Simulation summary

| compound | symmetry | system | theory | remark | result | expt. |
|---|---|---|---|---|---|---|
| rock-salt TiC | - | +1.5% biaxial strain parallel to (001) | PET-OMat-S (machine-learned potential) | - | lowest ω_opt(Γ) (< 0 if imaginary) 423.7 1/cm | - |
| Bi2TeSe | P3m1, trigonal | - | rev-vdW-DF2 | - | cell parameter a 4.353 Å; c-axis lattice parameter 23.64 Å; ρ_calc 8.020 g/cm^3; mean NN distance 3.035 Å | - |
| Zr4C3N | R-3m, rhombohedral | - | GGA-PBE | - | heat of formation -1.19 eV/atom | - |
| Nb4W2C3 | C2/m | - | PET-OMAD-S (machine-learned potential) | without LO-TO splitting | highest phonon wavenumber at q = 0 (without LO–TO splitting) 657 1/cm | - |
| Zr2Si3C4Ge | P3m1 | - | DFT-LDA | - | mean density of states in a window of roughly ±0.2 eV centred on E_F 0.175 states/eV per atom | - |
| Ni3Au2CuSn6 | P-3m1, trigonal | - | GGA-PBE | - | volume 19.6 Å^3/atom | - |
| AuNi2 | Immm, orthorhombic | - | r2SCAN+rVV10 | - | net magnetization 0.43 μB/atom | - |
| cubic Laves phase LuAl2 | Fd-3m | - | WC | - | volume 18.8 Å^3/atom | - |
| beta-Si3N4 | P63/m, hexagonal | starting from the P63 structure | GGA-PBEsol | - | static dielectric constant ε_0 8.3 | static permittivity = 7.9 (ceramic, hot-pressed, at 10 GHz) |
| Al2PBr | R3m, rhombohedral | - | GW (G0W0@PBEsol) | - | computed VBM–CBM gap 1.06 eV | - |
| MoSeS | C2/m, monoclinic | - | DFT-LDA | - | m_h* (harmonic average over directions) 0.868 m₀ | - |
| SrCaHf2O6 | P4/mmm, tetragonal | with the lattice vectors of SrCaTi2O6 | PW91 | - | electron effective mass m* 0.41 m₀ | - |
| TiNbCo4Al2 | R-3m | - | GGA-PBEsol | doubtful: it includes the strain energy of another functional's geometry | heat of formation -0.52 eV/atom | - |
| Ba2PbHf3O9 | P4/mmm | - | GGA-PBE | - | computed minimum direct band gap 3.456 eV | - |
| Si2CGe | P-6m2, hexagonal | - | rev-vdW-DF2 | - | volume 21.1 Å^3/atom | - |
| InGaTe2 | P4/ncc, tetragonal | - | SCAN | - | mean density of states in a window of roughly ±0.4 eV centred on E_F 0.092 states/eV per atom | - |